an N vacancy near the interface of SiO2 on Si3N4, 0.7 Å into the amorphous Si3N4 from interface 1, at a site bonded to 3 Si
functional: r²SCAN
remark: one site in one model; a metastable level in HSE06; the same calculation in HSE06 missed its lab check
trap energy E$_{T}$ − E$_{V}$ for the 0/-1 transition, with respect to the a-Si$_{3}$N$_{4}$ valence band: 2.20 eV